formula & space group & system & theory & remark & result \\
\hline
Ba₂CaIn₂Sb₄ & C2/m & - & MACE-MPA-0 (machine-learned potential) & - & incompressibility 28 GPa \\
AgHgAlGaO₄ & P3m1 & 1 + 1 superlattice & HSE06 & - & density of electronic states g(E) within roughly 0.4 eV on either side of the Fermi level 0.239 states/eV per atom \\
Sn3SSeTe & Imm2 & - & HSE06 & - & ΔE_f -0.31 eV atom⁻¹ \\
Hf₂Ti₂Fe₃Ir & P4mm & 2 + 2 superlattice & PBEsol & - & Hill-averaged Young's modulus 185.7 GPa; max. Γ phonon freq. (computed cell) 338.4 cm^-1; Poisson's ratio ν_H in the Hill approximation 0.344; aggregate compressional wave velocity V_P 4.952 km/s; transverse sound velocity v_t of the polycrystalline aggregate 2.414 km/s; θ_D from elastic constants 333.3 K \\
Ba₂Mg₄CoPt & Amm2 & 1 + 1 superlattice & MACE-MPA-0 (machine-learned potential) & - & V/N 26.9 Å^3/atom \\
Na₂RhSbSe₄ & P2/m & 1 + 1 superlattice & BEEF-vdW & - & ΔE_f -0.59 eV atom⁻¹ \\
MoWPt₂Pd₂ & Pmm2 & 2 + 2 superlattice & MACE-MPA-0 (machine-learned potential) & - & ΔE_f -0.26 eV atom⁻¹ \\
Be₄IrAl & F-43m & - & PET-OMat-S (machine-learned potential) & - & incompressibility 191 GPa \\
In₂SeS & P2/m & 1 + 1 superlattice & r2SCANh & - & onset of the high-absorption region (α ≥ 10/μm) 2.527 eV; reflectivity R(λ = 589 nm) 28.88 %; refractive index n (λ = 589 nm) 3.324; optical constant k at λ = 589 nm 0.001; refractive index n (λ = 193 nm) 1.785; optical constant k at λ = 193 nm 2.014 \\
Pb₃SnS₄ & Pmm2 & - & PBEsol & - & computed band gap E_g 0.00 eV \\
Cu6InSn & P-6m2 & 1 + 1 superlattice & r2SCAN & - & density of electronic states g(E) within roughly 0.4 eV on either side of the Fermi level 0.282 states/eV per atom \\
AgPSe & Pnma & - & TASK & doubtful: the average over energy may be far from the value at the Fermi level itself, and can even change the other way & density of electronic states g(E) within roughly 0.4 eV on either side of the Fermi level 0.086 states/eV per atom \\
CuIrAl₁₀ & Pmmm & 1 + 1 superlattice & LDA & - & ΔE_f -0.20 eV atom⁻¹ \\
Cr4BC & P4/nbm & 1 + 1 superlattice & SevenNet-0 (machine-learned potential) & - & V/N 9.1 Å^3/atom \\
iron(II) chloride & - & two-dimensional (2D) nanosheet & r2SCAN+rVV10 & - & ΔE_f -1.06 eV atom⁻¹ \\
PdPtSi & P4/nmm & 1 + 1 superlattice & PBEsol+DMFT & - & maximum dynamically screened moment of a d shell in the paramagnetic state 0.014 μ_B; largest instantaneous d-shell magnetic moment 0.729 μ_B; quasiparticle mass enhancement 1/Z 1.011 \\
Sr₂FeCuO₄ & C2/m & 2 + 2 superlattice & r2SCAN & not the ground state & ρ 4.951 g/cm³; mean nearest-neighbor separation 1.978 Å; unit-cell edge length a 15.51 Å; b-axis lattice constant 3.627 Å; c 8.556 Å; lattice angle β of the conventional cell 91.19 deg \\
VWB₂ & Imm2 & - & PET-OMat-S (machine-learned potential) & - & V/N 10.7 Å^3/atom \\
VCoNiSi₃ & R3m & - & SevenNet-l3i5 (machine-learned potential) & - & V/N 13.4 Å^3/atom \\
AlB2-type yttrium diboride & P6/mmm & - & PBEsol & - & C33 348.7 GPa; C44 170.9 GPa; Poisson's ratio ν_H in the Hill approximation 0.146; aggregate compressional wave velocity V_P 8.647 km/s; transverse sound velocity v_t of the polycrystalline aggregate 5.565 km/s; θ_D from elastic constants 798.5 K \\
Sc₂SeSF₂ & P4mm & 1 + 1 superlattice & LDA & - & orientationally averaged effective hole mass (harmonic average) 0.479 m0 \\
AlCo₂ & Fd-3m & - & PBEsol & - & density of electronic states g(E) within roughly 0.4 eV on either side of the Fermi level 1.174 states/eV per atom; DOS spin polarization near E_F -42.16 %; highest spin moment of any atom 1.188 μ_B \\
TaMnO₂F₄ & P4/mmm & 1 + 1 superlattice & r2SCAN & - & net magnetization 0.48 μB/atom \\
MnP-type iridium monosilicide & Pnma & - & HSEsol & - & density of electronic states g(E) within roughly 0.4 eV on either side of the Fermi level 0.283 states/eV per atom \\
Y₂Hf₄C₃N₃ & P2/c & 2 + 2 superlattice & r2SCAN & - & ΔE_f -1.55 eV atom⁻¹ \\
Rh₃Sn & Pm-3m & - & PBEsol & - & computed band gap E_g 0.00 eV \\
CsRbBr₂Cl₄ & P-3m1 & 3 + 3 superlattice & HSE06 & - & computed band gap E_g 3.80 eV \\
Ba₂Sr₂Pt₂AuZn & P-6m2 & 2 + 2 superlattice & PET-OMat-S (machine-learned potential) & - & V/N 37.1 Å^3/atom \\
SnSeS & I2₁2₁2₁ & 1 + 1 superlattice & HSE06 & - & orientationally averaged effective hole mass (harmonic average) 0.666 m0 \\
CdSiAsP & I2₁2₁2₁ & 1 + 1 superlattice & r2SCAN & - & V/N 22.5 Å^3/atom \\
HfTiW₄N₂ & P2₁/m & 2 + 2 superlattice & HSE06 & - & computed band gap E_g 0.00 eV \\
CaCoRuSiGe & P4mm & 1 + 1 superlattice & PBEsol & - & V/N 16.1 Å^3/atom \\